Calculated properties

LAK on r2SCAN geometries predicts that amorphous InGaZnO_x (In/Ga/Zn molar ratio 1/1/4) (no defects introduced) (remark: such values missed their lab check; a learned potential made the glass) has a mean size of the quadrupole coupling C_Q of ¹⁷O (mean over 6 quenched samples) of 2.90 MHz, a mean size of the quadrupole coupling C_Q of ¹⁷O (lowest of 6 quenched samples) of 2.82 MHz, a mean size of the quadrupole coupling C_Q of ¹⁷O (highest of 6 quenched samples) of 3.00 MHz, a scatter (1σ) of the mean size of the quadrupole coupling C_Q of ¹⁷O (over 6 quenched samples) of 0.06 MHz, a mean size of the quadrupole coupling C_Q of ⁶⁷Zn (mean over 6 quenched samples) of 20.4 MHz and a mean size of the quadrupole coupling C_Q of ⁶⁷Zn (lowest of 6 quenched samples) of 18.6 MHz.